compound; space group; method; formation energy per atom [eV/atom]
monoclinic KPrSiSe4; No. 4; r2SCAN meta-GGA; -1.46
rhombohedral GdBiTe3; No. 160; r²SCAN+rVV10; -0.93
tetragonal Ba3CdO; No. 140; r²SCAN+rVV10; -1.28
SrLaGa3; Cmcm; r2SCAN meta-GGA; -0.62